Computed values

crystal  symmetry  functional  result
Li3Y3PaS8  R-3m  r²SCAN  ⟨q_Bader⟩(Li) 0.91 e; ⟨q_Bader⟩(Y) 2.03 e; ⟨q_Bader⟩(Pa) 2.21 e; ⟨q_Bader⟩(S) -1.38 e
LaAu5Zn  I-4m2  r²SCAN  ρλ product along the least favorable axis 18.4 ×10⁻¹⁶ Ω m²